DFT results

r2SCAN meta-GGA run on TaNbGe [Fmmm] (remark: without LO-TO splitting) finished: highest optical phonon frequency at Γ = 303 1/cm